DFT results

We ran r2SCANh on Ag16Ga7SbB8S32 (I-4, #82) and found that its atomic volume is 19.1 Å³ per atom.

When Pb on Bi's site in alpha-Bi2O3 (P21/c) is calculated with the study of a defect in DD-RSH-CAM (with r2SCAN's lattice and size correction), the DD-RSH-CAM donor transition level below the conduction band minimum is 2.55 eV, the DD-RSH-CAM acceptor ionisation energy of the defect, measured from the valence band edge is 1.46 eV and the deepest defect level from the nearest band edge (DD-RSH-CAM) is 1.46 eV.

When TiSi2-type TiGe2 is calculated with DFT (r2SCAN), the magnetic moment per atom is 0.00 Bohr magnetons per atom.

We ran DFT (r2SCAN) on potassium beryllium oxide (K4Be3O5) (C2/c, #15) and found that its magnetic moment per atom is 0.00 Bohr magnetons per atom.

When the Mo-Ru-Ga compound MoRu4Ga3 (I4/mmm, #139) is calculated with DFT (r2SCAN), the bulk modulus is 249 GPa.

We ran G0W0 with spin-orbit coupling on strontium gold oxide (SrAu2O4) (I4_1/a, #88) and found that its calculated band gap Eg is 3.21 eV.

When Li on Mg's site in MgO (Fm-3m) is calculated with the study of a defect (r2SCAN, against HSE06's band edges, with one trapped carrier's self-interaction removed), the E_form (mid-gap Fermi level, growth conditions favoring the defect) is -0.78 eV.

We ran DFT (r2SCAN) on scandium oxide (Sc3O) (P6_322, #182) and found that its crystallographic density Dx is 3.53 g cm⁻³, its E_hull (compound itself excluded from the hull) is 33 meV/atom, its cohesive energy Ec is 5.31 eV/atom and its DOS at the Fermi level is 0.91 per eV per atom.

When titanium nitride (TiN) is calculated with r2SCAN+rVV10, the average surface energy γ_avg of the Wulff particle is 1.818 J m⁻², the equilibrium crystal shape (ECS) flatness is 1, the elongation of the Wulff shape is 1 and the nanoparticle formation energy (size 5 nm) is -1.875 eV/atom.

We ran DFT (r2SCAN) on the (02-1) surface of Tc3Fe9Co (P1) and found that its surface energy σ is 2.60 J m⁻².

We ran r2SCAN, harmonic on niobium nitride (NbN) (Fm-3m, #225) and found that its lowest Γ-point optical phonon frequency (r2SCAN, negative if imaginary) is 384 cm-1, its highest q = 0 phonon frequency from the analytic part of the r2SCAN dynamical matrix is 384 cm-1, its lowest r2SCAN phonon frequency at zone-boundary points q = G/2 (negative if imaginary) is -329 cm-1, its frequency of the most unstable phonon mode from r2SCAN (negative, or 0 if all modes are stable) is -329 cm-1 and its maximum phonon energy ħω_max (r²SCAN) is 574 cm-1.

We ran r2SCAN+U on cesium tungsten fluoride (Cs2WF7) (Pnma, #62) (remark: the magnetic order is undecided) and found that its maximum magnetic moment on an individual atom is 0.48 μB, its μ0M is 0.06 T and its FM stabilisation energy against the most favourable competing order is 0.0 meV per magnetic atom.